DFT results

When W replacing Ga, with added H, close to the interface of the a-SiO2/a-InGaZnO4 heterostructure, model no. 2 (depth in a-InGaZnO4 = 2.5 Å, relative to interface 1) is calculated with HSE06 (remark: one site in one model; includes a wider rearrangement of the stack; the passivant doesn't stay bonded at the defect; an unsure charge correction; its depth differs with its charge; not checked against measurements), the energy change on passivation, atoms exchanged with H2 molecules, Fermi level at midgap of amorphous InGaZnO4 (negative if exothermic) is -2.33 eV.
We ran HISS on near-interfacial V_O defect with one H atom added, a-Al2O3 on a-InGaZnO4 (depth in a-Al2O3 = 2.0 Å, relative to interface 2) (remark: one site in one model; a lower structure may be missing; the passivant doesn't stay bonded at the defect; a nearby site is lower; a lower state of another sort isn't counted; includes a wider rearrangement of the stack; not checked against measurements) and found that its energy change on passivation, atoms exchanged with H2 molecules, Fermi level at midgap of amorphous InGaZnO4 (negative if exothermic) is -1.86 eV.
When a Si vacancy with added 4 H near the interface of nitrided SiO2 on 4H-SiC(11-20) (2.2 Å deep in the 4H-SiC, measured from interface 1) is calculated with HSE06 (remark: one site in one model; the defect moves or rebonds away from this site; includes a wider rearrangement of the stack; not checked against measurements), the reaction energy of defect passivation against molecular H2, with the Fermi level half the band gap above the 4H-SiC valence band edge (positive if endothermic, negative if exothermic) is -6.59 eV.
When Al replacing Zn, plus added H, near the interface of an amorphous HfO2 layer on amorphous InGaZn4O7 (depth in a-InGaZn4O7 = 6.8 Å, relative to interface 1) is calculated with HISS (remark: one site in one model; not checked against measurements), the energy change on passivation, atoms exchanged with H2 molecules, Fermi level at midgap of amorphous InGaZn4O7 (negative if exothermic) is -1.31 eV.